With r²SCAN, we obtain for an In atom (bonded to 6 O; 3.57 Å from the defect) at interstitial H (charge +1; as a hydroxyl; nearest metals In at 2.6 Å, Zn at 2.6 Å, In at 2.7 Å, In at 2.8 Å and Ga at 3.2 Å) in amorphous In-Ga-Zn oxide (In:Ga:Zn = 4:1:1) (remark: such values missed their lab check, which had only other elements; a learned potential made the glass) a quadrupole coupling C_Q of ¹¹⁵In of 217 MHz and a field-gradient asymmetry η of 0.15.
Calculations on an In atom (neighbours O at 2.07, 2.16, 2.18, 2.20 and 2.52 Å; H at 1.86 Å; nearest metal Ga at 3.01 Å; 1.86 Å from the defect) at an O vacancy holding one H (charge -1; as H on metal; the missing O was bonded to 3 In; nearest metals In at 1.9 Å, In at 2.0 Å, In at 2.2 Å, Zn at 3.0 Å and In at 3.1 Å) in amorphous InGaZnO4 with HSE06 on r2SCAN geometries (remark: such values missed their lab check, which had only other elements; a learned potential made the glass; it may ionize in a larger cell; metals trap two of the electrons, and in HSE06 such forms are almost never as stable as charge +1; the sign means little, as η is near 1) yield a quadrupole coupling C_Q of ¹¹⁵In of -283 MHz and a field-gradient asymmetry η of 0.95.
With HSE06 on r2SCAN geometries, we obtain for an In atom (bonded to 6 O; 3.39 Å from the defect) at an O vacancy holding one H (charge +1; as H on metal; the missing O was bonded to 2 In, 1 Ga and 1 Zn; nearest metals In at 2.1 Å, Zn at 2.2 Å, In at 2.2 Å, Ga at 2.4 Å and In at 3.6 Å) in amorphous indium gallium zinc oxide with an atomic ratio of In:Ga:Zn = 10:1:1 (remark: such values missed their lab check, which had only other elements; a learned potential made the glass; the sign means little, as η is near 1) a quadrupole coupling C_Q of ¹¹⁵In of -145 MHz.
With HSE06 on r2SCAN geometries, we obtain for an In atom (bonded to 5 O at 2.06 to 2.33 Å) in amorphous indium gallium zinc oxide with an atomic ratio of In:Ga:Zn = 2:1:1 (defect-free, quenched sample 1) (remark: such values missed their lab check, which had only other elements; a learned potential made the glass) a quadrupole coupling C_Q of ¹¹⁵In of -319 MHz.
With HSE06 on r2SCAN geometries, we obtain for an In atom (bonded to 5 O and 1 H; to 5 O without the defect; 1.91 Å from the defect) at interstitial H (charge -1; as H on metal; nearest metals In at 1.9 Å, In at 1.9 Å, In at 2.5 Å, In at 2.8 Å and Zn at 3.3 Å) in amorphous indium gallium zinc oxide with an atomic ratio of In:Ga:Zn = 5:1:3 (remark: such values missed their lab check, which had only other elements; a learned potential made the glass; usually not the lowest form at this charge) a quadrupole coupling C_Q of ¹¹⁵In of 179 MHz.
Calculations on an In atom (bonded to 6 O; 3.88 Å from the defect) at an O vacancy (charge +2; the missing O was bonded to 2 In, 1 Ga and 1 Zn; nearest metals In at 2.1 Å, In at 2.3 Å, Ga at 2.4 Å, Zn at 2.9 Å and Ga at 3.3 Å) in amorphous indium gallium zinc oxide with an atomic ratio of In:Ga:Zn = 3:1:2 with LAK on r2SCAN geometries (remark: such values missed their lab check, which had only other elements; a learned potential made the glass; includes a lasting rearrangement of the glass) yield a quadrupole coupling C_Q of ¹¹⁵In of 223 MHz.
With r2SCAN with semicore states, we obtain for an In atom (bonded to 5 O at 2.08 to 2.27 Å) in amorphous indium gallium zinc oxide with an atomic ratio of In:Ga:Zn = 5:1:6 (defect-free, quenched sample 3) (remark: such values missed their lab check, which had only other elements; a learned potential made the glass) a quadrupole coupling C_Q of ¹¹⁵In of 305 MHz.
With LAK on r2SCAN geometries, we obtain for an In atom (neighbours O at 2.13, 2.16, 2.26, 2.41 and 2.44 Å; H at 1.89 Å; nearest metal In at 3.25 Å; 1.89 Å from the defect) at interstitial H (charge -1; as H on metal; nearest metals In at 1.9 Å, In at 2.0 Å, Zn at 2.5 Å, Ga at 2.7 Å and Zn at 3.1 Å) in amorphous indium gallium zinc oxide with an atomic ratio of In:Ga:Zn = 2:2:1 (remark: such values missed their lab check, which had only other elements; a learned potential made the glass; usually not the lowest form at this charge; includes a lasting rearrangement of the glass; the sign means little, as η is near 1) a quadrupole coupling C_Q of ¹¹⁵In of 134 MHz and a field-gradient asymmetry η of 0.95.
With HSE06 on r2SCAN geometries, we obtain for an In atom (bonded to 4 O at 1.97 to 2.10 Å) in amorphous In-Ga oxide (In:Ga = 3:1) (defect-free, quenched sample 4) (remark: such values missed their lab check, which had only other elements; a learned potential made the glass) a quadrupole coupling C_Q of ¹¹⁵In of -323 MHz.
With r²SCAN, we obtain for an In atom (bonded to 6 O; 3.69 Å from the defect) at an O vacancy holding two H (charge 0; as two H on metals; the missing O was bonded to 2 In and 2 Zn; nearest metals Zn at 1.9 Å, In at 2.2 Å, Zn at 2.5 Å, In at 2.5 Å and Zn at 3.0 Å) in amorphous In-Ga-Zn oxide (In:Ga:Zn = 3:1:1) (remark: such values missed their lab check, which had only other elements; a learned potential made the glass) a quadrupole coupling C_Q of ¹¹⁵In of -131 MHz and a field-gradient asymmetry η of 0.32.
With LAK on r2SCAN geometries, we obtain for an In atom (bonded to 6 O; 3.66 Å from the defect) at an O vacancy holding two H (charge 0; as two H on metals; the missing O was bonded to 1 In, 1 Ga and 2 Zn; nearest metals In at 1.9 Å, Zn at 2.4 Å, Zn at 2.4 Å, Ga at 2.7 Å and Zn at 3.4 Å) in amorphous In-Ga-Zn oxide (In:Ga:Zn = 1:1:2) (remark: such values missed their lab check, which had only other elements; a learned potential made the glass; includes a lasting rearrangement of the glass) a quadrupole coupling C_Q of ¹¹⁵In of 228 MHz.